{"compound": "RuCo2Ni", "space_group": "Cm", "system": "under an applied pressure of 4 GPa", "method": "GGA-PBEsol", "atomic volume [Å³/atom]": 10.9}
{"compound": "Sc4ZnC2Pb", "space_group": "P-6m2", "method": "HSE", "atomic volume [Å³/atom]": 18.2}
{"compound": "Tl2WBr6", "space_group": "Fm-3m", "method": "r²SCAN", "atomic volume [Å³/atom]": 30.7}
{"compound": "In2AlN2As", "space_group": "P3m1", "method": "GAM", "atomic volume [Å³/atom]": 18.5}